Computed values

zincblende gallium(III) arsenide in F-43m, cubic, gallium-tellurium pair (Ga(As)–Te(As)), charge state -1
functional: r²SCAN
Bader charge of Ga (one atom 4.5 Å from the defect's centre): 0.64 e
Bader charge of As (mean over 4 atoms 5.3 Å from the defect's centre): -0.67 e
Bader charge of As (mean over 2 atoms 5.4 Å from the defect's centre): -0.67 e
Bader charge of As (one atom 6.0 Å from the defect's centre): -0.67 e

hydroxylated β-Ga2O3(010) surface with 5.8 terminal and 5.8 bridging OH groups per nm², surface Ga atom (bonded to 5 O, and to Br of the adsorbate; 1.7 Å below the adsorbate-free surface's top heavy atom) beside reacted HBr (split into Br (on Ga) and H (on O)), coverage 0.73 × 10¹⁴ cm⁻²
functional: r2SCAN on r2SCAN+rVV10 geometries
remark: other products may be lower
Bader charge of Ga (ground state): 1.93 e
Bader charge of Ga (with the core hole, counting its charge): 2.28 e